Simulation summary

1. monoclinic C5H8Te3 [#15], 4 GPa: r²SCAN+D3(BJ) hole effective mass (harmonic mean over directions) 0.531 mₑ
2. monoclinic Zn2Cu4SiGeS8 [#5], uniaxially strained by +2% along [010]: HSE06 hybrid DFT length of lattice vector a 7.478 Å, lattice constant b 10.67 Å, lattice parameter c 7.484 Å, mass density 4.128 g cm⁻³, mean NN distance 2.240 Å, d_min(S–first shell) 2.148 Å
3. HBr [Fm-3m], at 1.5 GPa: r²SCAN-L DOS near EF (about ±0.2 eV) 0.426 states/eV per atom, mean Fermi speed 3.680 10⁵ m/s
4. MnO4 [P2/m], spins alternating (001) planes: HSE06+D3(BJ) calculated energy gap 0.00 eV
5. trigonal Ga7InSe7S [#156]: r²SCAN+D3(BJ) average volume per atom 24.7 Å³ per atom
6. monoclinic strontium aluminate [#4], (010)-plane biaxial strain: -0.5%: TM lowest photon energy hν with α ≥ 10 μm⁻¹ 5.642 eV, reflectance at 589 nm 7.405 %, real refractive index (589 nm) 1.748, extinction coefficient at 589 nm 0.000, real refractive index (193 nm) 2.152, extinction coefficient at 193 nm 0.280; vs observed: unstrained SrAl2O4 (P21): refractive index 1.649 (at 589 nm, least principal value)
7. orthorhombic carbon tetrafluoride [#36], 1 GPa: PBEsol+D3 (remark: doubtful) hole effective mass (harmonic mean over directions) 5.601 mₑ
8. rhombohedral Pd2Cu7La3 [#166]: DFT (PBEsol) bulk modulus B0 106 GPa
9. hexagonal VNbLi2S4 [#187]: DFT (PBEsol) hole effective mass (harmonic mean over directions) 0.826 mₑ, Hill shear modulus 63.65 GPa, E_VRH 153.8 GPa, elastic modulus C11 201.8 GPa, elastic modulus C12 51.58 GPa
10. Mg2CuAs2O8 [P-1]: r2SCAN meta-GGA (remark: doubtful: it includes the strain energy of another functional's geometry) enthalpy of formation -1.89 eV atom⁻¹
11. rhombohedral Ag6Au [#166]: PET-OMat-S (machine-learned potential) average volume per atom 17.9 Å³ per atom
12. tetragonal MgCs2GeS4 [#121]: PET-MAD-S 1.6 (machine-learned potential) Hill shear modulus 13.51 GPa, E_VRH 34.57 GPa, elastic modulus C11 46.63 GPa, elastic modulus C12 10.20 GPa, elastic modulus C13 6.84 GPa, elastic modulus C33 107.4 GPa
13. AgCuBi [I4/mmm], +2.4% uniaxial strain along [100]: HSEsol DOS near EF (about ±0.2 eV) 0.399 states/eV per atom
14. TiO2 [Fd-3m]: HSE06 hybrid DFT calculated energy gap 4.86 eV; vs observed: TiO2 (phase not stated): band gap 3.22 eV
15. rhombohedral rubidium hexafluorotantalate [#166]: DFT (PBEsol) (remark: doubtful) average electron effective mass 6.19 mₑ
16. orthorhombic Zn2PbSTe2 [#44]: PET-OMat-S (machine-learned potential) enthalpy of formation -0.41 eV atom⁻¹